Calculated properties

formula; symmetry; case; functional; remark; calculated band gap [eV]
Hf4Te3SeH4I4; R3m, #160; -; SCAN+rVV10; -; 1.7
Mn3Cr2V; P4/mmm, #123; -; BEEF-vdW; -; 0.0
Bi2Pd4Sr; -; (001) thin film, about 11 Å thick, orientation given in the ordered crystal's axes, with tin in place of the outermost bismuth; N12; -; 0.0
FePrSi; P4/nmm, #129; (100) slab, d_slab = 4.0 Å; PBEsol+SOC; doubtful; 0.0